Calculated properties

1. HgMgNi$_{4}$Fe$_{2}$N$_{2}$ in I4/mmm, tetragonal: PBEsol atomic volume 11.0 Å3/atom
2. Al$_{3}$CoTi$_{2}$ in P4/mmm, tetragonal: MACE-MPA-0 (machine-learned potential) atomic volume 14.6 Å3/atom
3. Rb$_{4}$ClBr$_{3}$ in Pm$\bar{3}$m, cubic, -2.4% [110] uniaxial strain: r2SCAN atomic volume 40.0 Å3/atom
4. Al$_{2}$Ga$_{2}$N$_{3}$As in Pm, monoclinic: PET-MAD-S 1.6 (machine-learned potential) atomic volume 13.2 Å3/atom